First-principles data

Crystal; System; Theory; Remark; Transition-state energy relative to the separated reactants [eV]; Activation energy from the adsorbed state [eV]
amorphous SiO2 with 4.1 OH per nm²; "reaction [C4H7O2]* + HfCl4 → Cl* + [C4H7O2]HfCl3 at a full inhibitor layer of butanoic acid (bound by nPrCOOH + OH* → C4H7O2* + H2O; 3.4 per nm²), 1.45 nm² cell"; ωB97M-V//r²SCAN+rVV10; "not checked against measurements; an unconfirmed saddle; one patch of a glass that a learned potential made; the slab has a lower form"; -0.30; 1.48